Simulation summary

When an ultrathin sheet of gallium monotelluride (parallel-stacked bilayer, Te on top of Te) is calculated with PBE0@PBE, the E_vac − E_VBM is 5.72 eV.

When an ultrathin sheet of SnBiSbTe4 (parallel-stacked bilayer, Te on top of Bi) is calculated with rVV10 (remark: doubtful), the E_vac − E_VBM is 5.11 eV.